Simulation summary

formula	system	functional	remark	shortest edge of the pseudocubic cell [Å]	middle edge of the pseudocubic cell [Å]	longest edge of the pseudocubic cell [Å]
polar orthorhombic (Pca21) HfO2 with Ti on 6.25% of the cation sites	clamped to the polar phase's (111) plane at -2% biaxial strain, in its own lowest orientation, one quasi-random Hf30Ti2O64 cell	PBEsol	not checked against measurements	4.970	4.986	5.172